{"compound": "OH-terminated m-ZrO2(-111) (4.5 bridging OH nm⁻²)", "system": "surface O atom (bonded to 2 Zr, and to Si of the adsorbate; 0.1 Å below the adsorbate-free surface's top heavy atom) beside the adsorbed product of the step O-H* + SiH(NMe2)3 → O-SiH(NMe2)2* + HNMe2, surface coverage 0.75 nm⁻²", "method": "HSE06 ΔSCF on r2SCAN+rVV10 geometries", "remark": "its lab check passed, but had no case like this; the product may have lower forms", "O 1s binding energy (referenced to the vacuum level of the adsorbate-free surface, calibrated to one measured line) [eV]": 535.22, "O 1s core-level shift with respect to the substrate line [eV]": 0.59}
{"compound": "α-cristobalite SiO2(101) with 4.9 single silanols per nm²", "system": "surface O atom (bonded to H and Si, and to Co of the adsorbate; level with the adsorbate-free surface's top heavy atom) beside the adsorbed product of the step O-Co(C5H5)* + HCOOH → O-Co(O2CH)* + CpH (earlier: CoCp2 binds at O-H and loses Cp as CpH), coverage 0.61 per nm²", "method": "r2SCAN ΔSCF on r2SCAN+rVV10 geometries", "remark": "its lab check passed, but had no case like this; the product may have lower forms", "O 1s binding energy (referenced to the vacuum level of the adsorbate-free surface, calibrated to one measured line) [eV]": 539.62, "O 1s core-level shift with respect to the substrate line [eV]": 1.64, "ΔBE_initial(O 1s) vs. substrate peak [eV]": 1.42, "screening component of the substrate-referenced oxygen 1s binding-energy shift [eV]": 0.22}
{"compound": "hydroxylated alpha-phase Al2O3 (0001) with 15.3 × 10¹⁴ bridging OH groups per cm²", "system": "surface O atom (bonded to H and Al, and to Nb of the adsorbate; donating an H bond to O; 0.8 Å above the adsorbate-free surface's top heavy atom) beside intact adsorbed NbCl5, surface coverage 0.73 nm⁻²", "method": "PBEsol ΔSCF on r2SCAN+rVV10 geometries", "remark": "its lab check passed, but had no case like this; a bond of the surface opens", "O 1s binding energy (referenced to the vacuum level of the adsorbate-free surface, calibrated to one measured line) [eV]": 535.72, "O 1s core-level shift with respect to the substrate line [eV]": 1.38}
{"compound": "(001)-oriented anatase TiO2 after surface hydroxylation (4.7 × 10¹⁴ terminal OH groups/cm²)", "system": "O atom (in C4H9O; bonded to C, and to Ti of the surface; accepting an H bond from O) of the adsorbed product of the step OH* + tBuOH → OtBu* + H2O, surface coverage 0.78 nm⁻²", "method": "r2SCAN ΔSCF on r2SCAN+rVV10 geometries", "remark": "the real surface's full reconstruction is left out; the product may have lower forms", "O 1s binding energy (referenced to the vacuum level of the adsorbate-free surface, calibrated to one measured line) [eV]": 536.55, "O 1s core-level shift with respect to the substrate line [eV]": 0.89, "ΔBE_initial(O 1s) vs. substrate peak [eV]": 0.22, "screening component of the substrate-referenced oxygen 1s binding-energy shift [eV]": 0.67}
{"compound": "hydroxylated wurtzite ZnO(0001), with 5.6 bridging OH per nm²", "system": "surface O atom (bonded to H and Zn, and to Zn of the adsorbate; donating an H bond to O; 0.6 Å above the adsorbate-free surface's top heavy atom; one of 2 alike) beside reacted ZnEt2 (split into C2H5Zn (on O) and C2H5 (on Zn)), coverage 0.92 per nm²", "method": "PBEsol ΔSCF on r2SCAN+rVV10 geometries", "remark": "its lab check passed, but had no case like this; the slab has an unscreened polarization field; the slab's own field lowers the top's lines by roughly 0.2 eV against the substrate's; other products may be lower", "O 1s binding energy (referenced to the vacuum level of the adsorbate-free surface, calibrated to one measured line) [eV]": 534.47, "O 1s core-level shift with respect to the substrate line [eV]": 0.95}
{"compound": "clean Al(111) surface", "system": "O atom (in C11H10Co2O5; bonded to C; one of 5 alike) of the adsorbed product of the step CCTBA → CO* + C11H10Co2O5* (CCTBA dissociates at its Co-C bond), surface coverage 0.91 nm⁻²", "method": "PBEsol ΔSCF on r2SCAN+rVV10 geometries", "remark": "its lab check passed, but had no case like this; the product may have lower forms", "BE(O 1s) relative to the Fermi edge with single-line experimental calibration [eV]": 532.95}
{"compound": "amorphous InGaZnO4 with 6.9 OH per nm²", "system": "O atom (in ClH2OSi; bonded to H and Si; donating an H bond to O) of the adsorbed product of the step O-SiHCl2* + H2O → O-SiHCl(OH)* + HCl (earlier: SiHCl3 binds at O-H and loses Cl as HCl), coverage 0.86 per nm²", "method": "r2SCAN ΔSCF on r2SCAN+rVV10 geometries", "remark": "its lab check passed, but had no case like this; one small patch, and a learned potential made the glass; the surface is metastable, as it has a lower form; the product may have lower forms", "O 1s binding energy (referenced to the vacuum level of the adsorbate-free surface, calibrated to one measured line) [eV]": 536.67, "O 1s core-level shift with respect to the substrate line [eV]": 2.12, "ΔBE_initial(O 1s) vs. substrate peak [eV]": 0.14, "screening component of the substrate-referenced oxygen 1s binding-energy shift [eV]": 1.98}
{"compound": "bare monoclinic HfO2(-111)", "system": "surface O atom (bonded to 3 Hf, and to Ti of the adsorbate; 1.1 Å below the adsorbate-free surface's top heavy atom) beside the adsorbed product of the step Ti(OiPr)4 → Ti(OiPr)3* + OiPr*, coverage 0.76 per nm²", "method": "HSE06 ΔSCF on r2SCAN+rVV10 geometries", "remark": "its lab check passed, but had no case like this; the product may have lower forms", "O 1s binding energy (referenced to the vacuum level of the adsorbate-free surface, calibrated to one measured line) [eV]": 535.54, "O 1s core-level shift with respect to the substrate line [eV]": 0.06}
{"compound": "hydroxylated MgO(111) surface with 13.1 bridging OH groups per nm²", "system": "surface O atom (bonded to 2 H and 3 Mg; donating an H bond to F, donating an H bond to O; 0.2 Å above the adsorbate-free surface's top heavy atom) beside intact adsorbed WF6, surface coverage 1.09 nm⁻²", "method": "PBEsol ΔSCF on r2SCAN+rVV10 geometries", "remark": "its lab check passed, but had no case like this; at best metastable, as a reacted form is lower; a bond of the surface opens", "O 1s binding energy (referenced to the vacuum level of the adsorbate-free surface, calibrated to one measured line) [eV]": 536.20, "O 1s core-level shift with respect to the substrate line [eV]": 3.84}
{"compound": "(2×2)-O_hcp/Ru(0001) at θ_O = 0.25", "system": "surface O atom (bonded to Ru, and to W of the adsorbate; 0.9 Å above the adsorbate-free surface's top heavy atom) beside the adsorbed product of the step WF6 → WF5* + F*, surface coverage 0.99 nm⁻²", "method": "RPBE ΔSCF on r2SCAN+rVV10 geometries", "remark": "its lab check passed, but had no case like this; the product may have lower forms", "BE(O 1s) relative to the Fermi edge with single-line experimental calibration [eV]": 530.73}
{"compound": "bare β-Si3N4(10-10)", "system": "O atom (bonded to O, and to Si of the surface; one of 2 alike) of intact adsorbed O3, coverage 0.76 per nm²", "method": "HSE06 ΔSCF on r2SCAN+rVV10 geometries", "remark": "its lab check passed, but had no case like this; a bond of the surface opens; less sure, as electrons probably drifted into a level that the hole pulls down", "O 1s binding energy (referenced to the vacuum level of the adsorbate-free surface, calibrated to one measured line) [eV]": 538.47}
{"compound": "AlN(10-10), with one OH on each top Al and one H on each top N", "system": "surface O atom (bonded to H and Al, and to In of the adsorbate; accepting an H bond from N, donating an H bond to O; level with the adsorbate-free surface's top heavy atom) beside intact adsorbed InMe3, coverage 1.08 per nm²", "method": "r2SCAN ΔSCF on r2SCAN+rVV10 geometries", "remark": "its lab check passed, but had no case like this; the surface is metastable, as it has a lower form", "O 1s binding energy (referenced to the vacuum level of the adsorbate-free surface, calibrated to one measured line) [eV]": 536.46}
{"compound": "pristine GaN (10-10) facet", "system": "O atom (in HO2; bonded to H and O, and to Ga of the surface; donating an H bond to N) of reacted H2O2 (split into HO2 (on Ga) and H (on N)), surface coverage 1.01 nm⁻²", "method": "PBEsol ΔSCF on r2SCAN+rVV10 geometries", "remark": "its lab check passed, but had no case like this; other products may be lower; less sure, as electrons probably drifted into a level that the hole pulls down", "O 1s binding energy (referenced to the vacuum level of the adsorbate-free surface, calibrated to one measured line) [eV]": 538.74}
{"compound": "amorphous Ta2O5 with a surface OH density of 4.7 nm⁻²", "system": "surface O atom (bonded to 2 Ta, and to Ti of the adsorbate; 1.8 Å below the adsorbate-free surface's top heavy atom) beside the adsorbed product of the step O-Ti(OiPr)3* + H2O → O-Ti(OH)(OiPr)2* + iPrOH (earlier: Ti(OiPr)4 binds at O-H and loses OiPr as iPrOH), surface coverage 0.79 nm⁻²", "method": "r2SCAN ΔSCF on r2SCAN+rVV10 geometries", "remark": "its lab check passed, but had no case like this; one small patch, and a learned potential made the glass; the surface is metastable, as it has a lower form; the product may have lower forms", "O 1s binding energy (referenced to the vacuum level of the adsorbate-free surface, calibrated to one measured line) [eV]": 534.88, "O 1s core-level shift with respect to the substrate line [eV]": -0.35, "ΔBE_initial(O 1s) vs. substrate peak [eV]": -0.36, "screening component of the substrate-referenced oxygen 1s binding-energy shift [eV]": 0.01}
{"compound": "bare Pt(111)", "system": "O atom (in CO; bonded to C) of the adsorbed product of the step Ni(CO)4 → Ni(CO)3* + CO*, coverage 0.94 per nm²", "method": "RPBE ΔSCF on r2SCAN+rVV10 geometries", "remark": "its lab check passed, but had no case like this; the program warned about the relaxation's electronic state; the product may have lower forms", "BE(O 1s) relative to the Fermi edge with single-line experimental calibration [eV]": 530.39}
{"compound": "pristine In0.5Ga0.5As (110) facet", "system": "O atom (in O2; bonded to O, and to Ga of the surface) of reacted O3 (split into O2 (on As and Ga) and O (on As and Ga)), surface coverage 0.69 nm⁻²", "method": "PBEsol ΔSCF on r2SCAN+rVV10 geometries", "remark": "its lab check passed, but had no case like this; the alloy is an ordered stand-in; other products may be lower; less sure, as electrons probably drifted into a level that the hole pulls down", "O 1s binding energy (referenced to the vacuum level of the adsorbate-free surface, calibrated to one measured line) [eV]": 536.02}